Calculated properties

compound, space group, case, method, remark, result
Cu1 La3 O6, P2/m, "(110) face, O termination above O and LaO", r2SCAN, -, energy of occupied surface states above the valence band maximum 0.23 eV; azimuthally averaged tensile surface stress 1.2 N/m
Cl1 H1 Mn1 O1, Pnma, "(101) face, Cl termination above Cl", r²SCAN+U+rVV10, -, energy of occupied surface states above the valence band maximum 0.53 eV; azimuthally averaged tensile surface stress 0.7 N/m
Ca2AlSbO6, P21/c, "(010) surface, ending in 2 O over Ca", r2SCAN, -, energy of occupied surface states above the valence band maximum 0.97 eV; bulk CBM minus lowest unoccupied surface-state energy 0.98 eV; azimuthally averaged tensile surface stress 0.9 N/m
In1 O8 Sc1 W2, P-3m1, "(10-12) face, a half layer of O termination above O", r²SCAN+U, -, energy of occupied surface states above the valence band maximum 0.67 eV; bulk CBM minus lowest unoccupied surface-state energy 0.32 eV; azimuthally averaged tensile surface stress -0.3 N/m
Ca3PI3, I4132, "(110) surface, ending in half a plane of Ca2I4 over PI3", r²SCAN+rVV10, -, energy of occupied surface states above the valence band maximum 0.22 eV; azimuthally averaged tensile surface stress 0.0 N/m
Sr2SiO4, Fddd, "(001) surface, ending in 2 O over Sr2Si", r2SCAN, -, energy of occupied surface states above the valence band maximum 0.35 eV; bulk CBM minus lowest unoccupied surface-state energy 0.16 eV; azimuthally averaged tensile surface stress 0.8 N/m
Zn2In2O5, R3m, "(11-20) surface, ending in Zn2In2O5 over Zn2In2O5", r2SCAN, -, energy of occupied surface states above the valence band maximum 0.18 eV; azimuthally averaged tensile surface stress 1.2 N/m
As2 Hf2 O12 S1, Cc, "(010) face, a half layer of Hf termination above O, 3 O, 2 O, 2 O, AsS, 3 O and O", r2SCAN, -, energy of occupied surface states above the valence band maximum 1.09 eV; bulk CBM minus lowest unoccupied surface-state energy 1.14 eV; azimuthally averaged tensile surface stress 0.2 N/m
F6 Ni1 Sr1, R-3m, "(10-10) face, F (out of 3 F) termination above 2 F (out of 3 F) and SrNi", r²SCAN+U, -, energy of occupied surface states above the valence band maximum 0.47 eV; azimuthally averaged tensile surface stress 0.8 N/m
B2 Ca1 O6 Sr2, C2/m, "(001) face, Sr termination above 2 O", r2SCAN, -, energy of occupied surface states above the valence band maximum 0.21 eV; azimuthally averaged tensile surface stress 0.0 N/m
Y2MnO4(AsO4), I-4m2, "(100) surface, ending in 2 O over Y2MnO4As", r²SCAN+U, -, energy of occupied surface states above the valence band maximum 0.23 eV; azimuthally averaged tensile surface stress 1.5 N/m
Mo1 O6 P1 Tl1, Fddd, "(010) face, 2 O termination above 4 O", r2SCAN, -, energy of occupied surface states above the valence band maximum 0.17 eV; azimuthally averaged tensile surface stress 0.2 N/m
In5 S12 Y3, P2_1/m, "(001) face, S termination above InS", r2SCAN, -, energy of occupied surface states above the valence band maximum 0.40 eV; azimuthally averaged tensile surface stress -0.3 N/m
weberite-type Pr3NbO7, -, "(101) face, a half layer of O termination above O and O", r2SCAN, 4f levels left out, energy of occupied surface states above the valence band maximum 0.16 eV; azimuthally averaged tensile surface stress 0.8 N/m
Ba1 Co1 O6 Se2, Pnma, "(100) face, SeO2 termination above O", r²SCAN+U, -, energy of occupied surface states above the valence band maximum 0.15 eV; azimuthally averaged tensile surface stress -0.1 N/m
InBF4, Pnma, "(001) surface, ending in F over F and In", r2SCAN, -, energy of occupied surface states above the valence band maximum 0.16 eV; azimuthally averaged tensile surface stress 0.2 N/m
Ba2 S3 Zn1, Pnma, "(101) face, a half layer of Zn termination above 2 S", r²SCAN+rVV10, -, energy of occupied surface states above the valence band maximum 0.34 eV; azimuthally averaged tensile surface stress 0.7 N/m
KCaBr3, Pnma, "(100) surface, ending in 2 Br over K", r²SCAN+rVV10, -, energy of occupied surface states above the valence band maximum 0.50 eV; azimuthally averaged tensile surface stress 0.1 N/m
BaSiF6 (barium hexafluorosilicate), R-3m, "(11-20) face, 2 F termination above BaSiF2", r2SCAN, -, energy of occupied surface states above the valence band maximum 0.14 eV; bulk CBM minus lowest unoccupied surface-state energy 0.40 eV; azimuthally averaged tensile surface stress 0.7 N/m
Ca2 O4 Ti1, I4/mmm, "(103) face, a half layer of O termination above Ca", r2SCAN, -, energy of occupied surface states above the valence band maximum 0.62 eV; azimuthally averaged tensile surface stress -0.1 N/m
CaC2-type barium peroxide, -, "(110) face, BaO2 termination above BaO2", r2SCAN, -, energy of occupied surface states above the valence band maximum 0.24 eV; azimuthally averaged tensile surface stress 1.3 N/m
YIn(BO3)2, R-3, "(01-12) surface, ending in half a plane of O over half a plane of B2O2, half a plane of O and YIn", r2SCAN, -, energy of occupied surface states above the valence band maximum 0.59 eV; bulk CBM minus lowest unoccupied surface-state energy 0.17 eV; azimuthally averaged tensile surface stress 0.8 N/m
Fe4 Ni3 O24 P6, P-1, "(001) face, a half layer of O termination above FeO", r²SCAN+U, -, energy of occupied surface states above the valence band maximum 0.33 eV; azimuthally averaged tensile surface stress 0.3 N/m
Ca3Ga2Si3O12 garnet, -, "(110) face, a half layer of Ga2O2 termination above O, 2 O, CaSi, 2 O, CaSi, 2 O, CaSi, 2 O, O, Ga2O2 and O", r2SCAN, -, energy of occupied surface states above the valence band maximum 0.96 eV; bulk CBM minus lowest unoccupied surface-state energy 0.57 eV; azimuthally averaged tensile surface stress 0.3 N/m
Ca2 O16 Ti7, R-3, "(2-1-13) face, 5 O termination above 3 O", r2SCAN, -, energy of occupied surface states above the valence band maximum 0.11 eV; azimuthally averaged tensile surface stress 3.0 N/m
GaAlN2, Pmc21, "(010) surface, ending in GaN over AlN", r2SCAN, -, energy of occupied surface states above the valence band maximum 0.24 eV; bulk CBM minus lowest unoccupied surface-state energy 0.52 eV; azimuthally averaged tensile surface stress -1.6 N/m
Bi2 I1 La1 O4, P4/mmm, "(102) face, O termination above O and LaBi2I", r2SCAN, -, energy of occupied surface states above the valence band maximum 0.60 eV; azimuthally averaged tensile surface stress 0.6 N/m
Al1 Mo1 O6 Sr2, I4/mmm, "(101) face, a half layer of Al termination above SrO3", r²SCAN+U, -, energy of occupied surface states above the valence band maximum 0.26 eV; azimuthally averaged tensile surface stress -1.2 N/m
Y2(CN2)3, R-3c, "(01-12) surface, ending in N over C", r2SCAN, -, energy of occupied surface states above the valence band maximum 0.38 eV; azimuthally averaged tensile surface stress 0.0 N/m
scandium aluminate perovskite, Pnma, "(121) face, O termination above 2 O, O and O", r2SCAN, -, energy of occupied surface states above the valence band maximum 0.79 eV; bulk CBM minus lowest unoccupied surface-state energy 0.10 eV; azimuthally averaged tensile surface stress 2.3 N/m
Ga1 Mg2 N4 P1, Pmn2_1, "(010) face, 2 Mg termination above 2 N", r2SCAN, -, energy of occupied surface states above the valence band maximum 0.20 eV; bulk CBM minus lowest unoccupied surface-state energy 0.60 eV; azimuthally averaged tensile surface stress 0.0 N/m
Bi1 Ca2 O4, Fd-3m, "(111) face, a half layer of Ca termination above Bi", r2SCAN, -, energy of occupied surface states above the valence band maximum 0.19 eV; azimuthally averaged tensile surface stress -0.4 N/m